[r2SCAN+SOC] WPd5Cu4 [No. 123], neutral W-on-Cu antisite defect (site 1 of 2), cell size N_atoms = 40: density of states within about 0.4 eV of the Fermi level = 0.590 states/eV per atom
[AM05] Au7AgIn2Sn2 [No. 12]: density of states within about 0.4 eV of the Fermi level = 0.368 states/eV per atom
[BEEF-vdW] Y2Pt2Sn [P4/mbm]: density of states within about 0.4 eV of the Fermi level = 0.506 states/eV per atom
[vdW-DF3-opt2] SrIrIn6 [No. 51]: density of states within about 0.4 eV of the Fermi level = 0.342 states/eV per atom